Calculated properties

Formula, Case, Functional, Remark, Result
m-hafnium oxide, "zirconium-zirconium pair (Zr(Hf)–Zr(Hf)), net magnetization 0 μB (q = 0), 1 μB (q = -1)", DD-r²SCAN, the host also self-traps holes; such values missed their lab check, vertical emission energy if radiative (hole capture at charge -1) 5.00 eV
wet-etch step in which H3PO4 in water breaks the Sc-O bond of the Sc2O3 cluster model ScCl2(H2O)-OSc(OH)2(H2O), "3 added explicit waters, c(etchant) = 1 mol/L, via initial addition of the new group to the metal", ωB97M-V/SMD//B3LYP-D4, "this method missed its lab check; includes the metal's uptake of water; the metal may hold too few waters; forms with a further bridge, which can be much lower, were left out", "Gibbs energy of the reactant complex relative to the separated reactants (25 °C) -111.2 kJ/mol; Gibbs energy of the first transition state relative to the separated reactants (Sc-O forms, 25 °C) -101.4 kJ/mol; Gibbs energy of the first intermediate relative to the separated reactants (with the bond whole and a new group other than water on the metal, 25 °C) -166.2 kJ/mol; Gibbs energy of the second intermediate relative to the separated reactants (with the bond whole and a new group other than water on the metal, 25 °C) -129.7 kJ/mol; Gibbs energy of the third transition state relative to the separated reactants (Sc-O breaks, 25 °C) -119.9 kJ/mol; Gibbs energy of the product complex relative to the separated reactants (25 °C) -138.7 kJ/mol"
Ni(CH3N(CH2)CH2CH2N(CH3)CH3) on the Al-terminated NiAl(100) surface, -, RPBE//rev-vdW-DF2, the same calculation in rev-vdW-DF2 missed its lab check, "formation energy (against Ni(s), CH4(g), NH3(g) and H2(g)) 6.17 eV"
"three-reactant thermal ALD of tungsten on the W(110) facet, with a W(CH3)6 dose, then an O3 dose, then a H2 dose", "doses: 10 Pa for 2 s then 100 Pa for 10 s then 100 Pa for 10 s, with 5 s purges", a mean-field microkinetic model on optB88-vdW//rev-vdW-DF2 (worse than guessing on published processes), "this model missed its lab check; the model has no sink for the precursor's carbon, so any that stays limits growth; saturation is unsure, as dense layers rebuild the surface", lowest temperature of the ALD window (scanned from 50 to 400 °C) 250 °C
hydroxylated monoclinic ZrO2(-111) surface (4.5 bridging OH/nm²), "surface Zr atom (bonded to 6 O, and to Cl of the adsorbate; 1.6 Å below the adsorbate-free surface's top heavy atom; one of 2 alike) beside the adsorbed product of the step O-H* + BCl3 → O-BCl2* + HCl, surface coverage 0.75 nm⁻²", r²SCAN+rVV10, the product may have lower forms, shortest bond length Zr-O 2.01 Å; longest bond length Zr-O 2.30 Å; bond length Zr-Cl (to the adsorbate) 2.85 Å
outward O diffusion at Al3Ta(110) (Al-terminated), "1.4 O nm⁻², initial state: lowest-energy site 2.15–5 Å deep, final state: lowest-energy site ≤ 2.15 Å deep", RPBE on rescaled rev-vdW-DF2 geometries, "not checked against measurements; not the effective barrier, as the route passes a lower minimum that would trap the atom", energy of the saddle point relative to the starting site (without zero-point energy) 0.42 eV
O(2×2)/Ru(0001) surface with hcp-site O at 1/4 ML coverage, "C atom (bonded to 4 C; one of 2 alike) of intact adsorbed 2,2,6,6-tetramethyl-3,5-heptanedione (enol), surface coverage 0.57 nm⁻²", r²SCAN ΔSCF on r²SCAN+rVV10 geometries, not checked against measurements, "core-level C 1s binding-energy shift (relative to C bonded to 4 C in gaseous Hthd, a mean over 2 such atoms, after adding the adsorbate-free surface's work function) -0.10 eV; initial-state part of the C 1s shift (relative to C bonded to 4 C in gaseous Hthd, a mean over 2 such atoms, after adding the adsorbate-free surface's work function) 1.28 eV; final-state (screening) part of the C 1s shift (relative to C bonded to 4 C in gaseous Hthd, a mean over 2 such atoms, after adding the adsorbate-free surface's work function) -1.38 eV"
polar orthorhombic Hf0.5Zr0.5O2(111) thin film (space group Pca2_1) with platinum (111) top and bottom electrodes shorted together, "6 cation planes thick, ordered alloy, fcc Pt strained to fit the film, abrupt single-domain model, polarization counted from cubic fluorite, with 1 O removed for each outermost cation at its top interface, polarized toward the top interface", LDA on r²SCAN+rVV10 geometries, the same calculation in HSE06 missed its lab check; an electrode reconstructed; the film became polar in the plane at an interface, electron barrier (interface that the polarization points away from) 1.85 eV; electron barrier (interface that the polarization points toward) 0.98 eV; hole barrier (interface that the polarization points away from) 2.08 eV; hole barrier (interface that the polarization points toward) 2.95 eV